{"compound": "InIrS3", "space_group": "R-3, rhombohedral", "system": "temperature: 300", "method": "r2SCAN+rVV10", "lattice thermal conductivity along c at 300 K by the Boltzmann equation in r2SCAN [W/(m K)]": 5.94}
{"compound": "CdTe2", "space_group": "Pa-3", "system": "temperature: 300", "method": "r2SCAN+rVV10", "lattice thermal conductivity along c at 300 K by the Boltzmann equation in r2SCAN [W/(m K)]": 0.78}